First-principles data

HF-induced splitting of SiF$_3$-OSi(OH)$_3$ (SiO$_2$ model cluster) at its Si–O bond under aqueous conditions, 1 extra explicit water, etchant concentration 1 mol dm⁻³, secondary associative pathway (the lowest path found is another) / LC-ωPBE-D3(BJ)/SMD//B3LYP-D4 (remark: this method missed its lab check; a structure keeps a stray imaginary mode) / Gibbs energy barrier at 25 °C (largest rise from the reactants or any minimum reached first) 51.3 kJ/mol
the aqueous cleavage of the Si-O bond of Si(OSiH3)2(NH2)-OSiH3 (a cluster model of silicon oxynitride) by OH⁻, 3 further explicit waters, etchant at 1 mol/L, associative path / ωB97M-V/C-PCM//B3LYP-D4 (remark: this method missed its lab check; probably overstates the barrier, as another protonated group would leave first) / Gibbs energy barrier at 25 °C (largest rise from the reactants or any minimum reached first, even off the path) 45.5 kJ/mol
oxidative attack of Br$_2$ on the In–Sb bond of the In(OH)$_2$(H$_2$O)–SbH$_2$ cluster model of InSb in water, +3 explicit H2O, 1 M etchant, 1-step oxidation, alternative to the lowest route found / ωB97M-V/SMD//B3LYP-D4 (remark: this method missed its lab check; the metal has fewer neighbors than in many solids, so may react far more easily than its film; the metal may hold too few waters; ωB97M-V's barriers on metals are below measured ones) / Gibbs energy barrier at 25 °C (largest rise from the reactants or any minimum reached first) 28.3 kJ/mol
aqueous cleavage of the Al-O bond of [Al(OH)3-OSi(OH)3]⁻ (a cluster model of a silicate of Al) by water, pure-water hydrolysis, 3 explicit water molecules added / LC-ωPBE-D3(BJ)/SMD//B3LYP-D4 (remark: this method missed its lab check; the metal has fewer neighbors than in many solids, so may react far more easily than its film; the metal may hold too few waters; ωB97M-V's barriers on metals are below measured ones; forms with a further bridge, which can be much lower, were left out) / Gibbs energy barrier at 25 °C (largest rise from the reactants or any minimum reached first) 57.7 kJ/mol / log10 of the Eyring rate per bond in s⁻¹ (25 °C, in pure water) 2.7
Si(SiH$_3$)$_3$–Br + H$_3$PO$_4$ reaction in water (Si–Br cleavage, cluster model of Si following a halogen etch), associative attack at 1 molar etchant, with 3 more water molecules included explicitly / LC-ωPBE-D3(BJ)/SMD//B3LYP-D4 (remark: this method missed its lab check) / Gibbs energy barrier at 25 °C (largest rise from the reactants or any minimum reached first) 29.0 kJ/mol / log10 of the Eyring rate per bond in s⁻¹ (25 °C, 1 mol/L of etchant) 7.7
acid hydrolysis of the Si–N bond in the silicon nitride cluster model Si(NH$_2$)$_2$(OH)-NHSiH$_3$ by H$_3$O⁺ in aqueous solution, 1 extra explicit water, etchant concentration 1 mol dm⁻³, secondary associative pathway (the lowest path found is another) / r2SCAN-D4/SMD//B3LYP-D4 (remark: this method missed its lab check; with so few waters the barrier may be far off; ωB97M-V's Si-N barriers are far below those from measured etch rates) / Gibbs energy barrier at 25 °C (largest rise from the reactants or any minimum reached first) 88.3 kJ/mol
wet-etch step in which H$_2$O$_2$ cleaves the Ga-N bond of GaF$_2$(H$_2$O)-NHGa(OH)$_2$(H$_2$O), a cluster representing GaN, in water without breaking its own O-O bond, extra explicit H2O: 3, etchant: 1 mol/L, path: alternative to lowest found, mechanism: metal binds incoming group first / LC-ωPBE-D3(BJ)/SMD//B3LYP-D4 (remark: this method missed its lab check; the metal has fewer neighbors than in many solids, so may react far more easily than its film; the metal may hold too few waters; ωB97M-V's barriers on metals are below measured ones; forms with a further bridge, which can be much lower, were left out) / Gibbs energy barrier at 25 °C (largest rise from the reactants or any minimum reached first) 76.6 kJ/mol
reaction in which peracetic acid oxidizes the Si–Ge bond of the SiGe model cluster SiH(GeH$_3$)(SiH$_3$)–GeH$_3$ in water, 3 additional explicit waters, etchant concentration 1 mol L⁻¹, via a stepwise oxidation mechanism, not the lowest route located / LC-ωPBE-D3(BJ)/SMD//B3LYP-D4 (remark: this method missed its lab check; rough, as a constrained structure stands in for a saddle; ωB97M-V's barriers for Ge and SiGe are far above those from measured etch rates) / Gibbs energy barrier at 25 °C (largest rise from the reactants or any minimum reached first) 142.9 kJ/mol
the aqueous oxidation of the Ge-Si bond of GeH2(OH)-SiH3 (a cluster model of SiGe) by H2O2 with F⁻, 3 further explicit waters, etchant at 1 mol/L, its parts already together, multistep oxidation / PBE0-D3(BJ)/SMD//B3LYP-D4 (remark: this method missed its lab check; ωB97M-V's barriers for Ge and SiGe are far above those from measured etch rates) / Gibbs energy barrier at 25 °C (largest rise from the reactants or any minimum reached first) 70.6 kJ/mol / log10 of the Eyring rate per bond in s⁻¹ (25 °C, 1 mol/L of preassociated etchant) 0.4
oxidative reaction of CH3C(O)OOH with the Ge–Ge linkage of Ge(OH)$_2$F–GeH$_3$ (a molecular model of germanium) in aqueous medium, 3 further explicit waters, etchant at 1 mol/L, a second alternative to the lowest path found, multistep oxidation / r2SCAN-D4/SMD//B3LYP-D4 (remark: this method missed its lab check; ωB97M-V's barriers for Ge and SiGe are far above those from measured etch rates) / Gibbs energy barrier at 25 °C (largest rise from the reactants or any minimum reached first) 50.7 kJ/mol
aqueous cleavage of the Al-O bond of [AlF2(H2O)3-OH2]⁺ by water, water exchange in pure water, 3 additional explicit water molecules / PBE0-D3(BJ)/SMD//B3LYP-D4 (remark: this method missed its lab check; ωB97M-V's barriers on metals are below measured ones) / Gibbs energy barrier at 25 °C (largest rise from the reactants or any minimum reached first) 36.0 kJ/mol / log10 of the Eyring rate per bond in s⁻¹ (25 °C, in pure water) 6.5
Si–N bond cleavage by aqueous HF$_2$⁻ in the silicon nitride cluster model Si(NH$_2$)$_3$-NH$_2$, associative attack at 1 molar etchant, with 6 more water molecules included explicitly / r2SCAN-D4/SMD//B3LYP-D4 (remark: this method missed its lab check; ωB97M-V's Si-N barriers are far below those from measured etch rates) / Gibbs energy barrier at 25 °C (largest rise from the reactants or any minimum reached first) 26.4 kJ/mol / log10 of the Eyring rate per bond in s⁻¹ (25 °C, 1 mol/L of etchant) 8.2
HCl-induced splitting of Cd(OH)(H$_2$O)$_2$-SH (CdS model cluster) at its Cd–S bond under aqueous conditions, route starting with metal binding of the new group, in 1 M pre-associated etchant with 3 extra explicit solvent waters / ωB97M-V/C-PCM//B3LYP-D4 (remark: this method missed its lab check; the metal has fewer neighbors than in many solids, so may react far more easily than its film; the metal may hold too few waters; ωB97M-V's barriers on metals are below measured ones) / Gibbs energy barrier at 25 °C (largest rise from the reactants or any minimum reached first) 54.1 kJ/mol / log10 of the Eyring rate per bond in s⁻¹ (25 °C, 1 mol/L of preassociated etchant) 3.3
wet-etch step in which H$_2$O$_2$ cleaves the In-N bond of In(OH)$_2$(H$_2$O)-NHIn(OH)$_2$(H$_2$O), a cluster representing InN, in water without breaking its own O-O bond, extra explicit waters: 3, etchant: 1 M, path: new group binds to the metal first / LC-ωPBE-D3(BJ)/SMD//B3LYP-D4 (remark: this method missed its lab check; the metal has fewer neighbors than in many solids, so may react far more easily than its film; the metal may hold too few waters; ωB97M-V's barriers on metals are below measured ones; forms with a further bridge, which can be much lower, were left out) / Gibbs energy barrier at 25 °C (largest rise from the reactants or any minimum reached first) 63.5 kJ/mol / log10 of the Eyring rate per bond in s⁻¹ (25 °C, 1 mol/L of etchant) 1.7
the aqueous cleavage of the Ga-O bond of Ga(OH)2(H2O)-OSi(OH)3 (a cluster model of a silicate of Ga) by acid hydrolysis with H3O⁺, 3 further explicit waters, etchant at 1 mol/L, hydrolysis / ωB97M-V/SMD//B3LYP-D4 (remark: this method missed its lab check; the metal has fewer neighbors than in many solids, so may react far more easily than its film; the metal may hold too few waters; ωB97M-V's barriers on metals are below measured ones; forms with a further bridge, which can be much lower, were left out) / Gibbs energy barrier at 25 °C (largest rise from the reactants or any minimum reached first) 36.6 kJ/mol / log10 of the Eyring rate per bond in s⁻¹ (25 °C, 1 mol/L of etchant) 6.4
the aqueous oxidation of the Si-P bond of SiH2(OH)-PH2 (a cluster model of phosphorus-doped silicon) by H2O2 with NH3, 3 further explicit waters, etchant at 1 mol/L, its parts already together, multistep oxidation / DLPNO-CCSD(T)/CBS//B3LYP-D4 plus ωB97M-V/SMD solvation (remark: this method missed its lab check) / Gibbs energy barrier at 25 °C (largest rise from the reactants or any minimum reached first) 55.8 kJ/mol / log10 of the Eyring rate per bond in s⁻¹ (25 °C, 1 mol/L of preassociated etchant) 3.0